First-principles data

Crystal, Symmetry, Case, Theory, Result
CoAgP2Se6, P-31c, start: r²SCAN, G0W0@r²SCAN, least direct gap by G0W0 from r2SCAN 1.08 eV; excess of the least direct gap over the band gap by G0W0 from r2SCAN 0.02 eV
Ag3Ba2LiS4, Cm, -, r²SCAN+rVV10, volume 22 Å³/atom
hauerite (MnS2), Pa-3, -, HSE06, theoretical least direct gap 2.40 eV
GdBaRbH6, P-6, -, "PET-OMat, harmonic (on a structure that the potential relaxed and DFT didn't)", "lowest optical phonon at Γ (negative if imaginary) by a learned potential 55 cm⁻¹; highest phonon at Γ without the LO shift by a learned potential 1045 cm⁻¹; lowest phonon among the waves that double the cell (negative if imaginary) by a learned potential 48 cm⁻¹; most imaginary phonon (negative, or 0 if there is none) by a learned potential 0 cm⁻¹; top of the phonon spectrum by a learned potential 1071 cm⁻¹; mean phonon frequency by a learned potential 561 cm⁻¹"